Computed values

| Compound | Symmetry | Theory | Calculated fundamental gap from G0W0 without electron–hole interaction [eV] |
|---|---|---|---|
| B2 Be5 F16 | P-4 | G₀W₀@r2SCAN, before the exciton | 14.27 |
| Ba2 N1 O3 Ta1 | Cmcm | G₀W₀@r2SCAN, before the exciton | 2.26 |
| K1 N7 P4 | Pnma | G₀W₀@r2SCAN, before the exciton | 6.27 |
| Al1 Cs3 O3 | C2/m | G₀W₀@r2SCAN, before the exciton | 5.10 |
| N4 Na2 W1 Zr1 | I-4 | G₀W₀@r2SCAN, before the exciton | 3.88 |
| Rb2SeO3 | P-3m1 | G₀W₀@r2SCAN, before the exciton | 7.34 |
| barium tetraborate | Pmn2_1 | G₀W₀@r2SCAN, before the exciton | 10.13 |
| orthorhombic lithium thiogallate | - | G₀W₀@r2SCAN, before the exciton | 4.95 |
| Ba4 Cl2 S3 | R-3m | G₀W₀@r2SCAN, before the exciton | 4.44 |
| CsRbCl2 | P4/mmm | G₀W₀@r2SCAN, before the exciton | 8.38 |